Compound; Space group; Functional; Frequency of the lowest Γ-point optical mode (negative values denote imaginary frequencies) [cm^-1]
K2SnAs2; #72; PET-MAD-S 1.6 (machine-learned potential); 41.43
LiBiO2; #11; rev-vdW-DF2; 67.10
Ca2MoO4; I4/mmm; PET-MAD-S 1.6 (machine-learned potential); -44.16
Ag4Zn2TiGeTe8; #5; SevenNet-0 (machine-learned potential); 21.93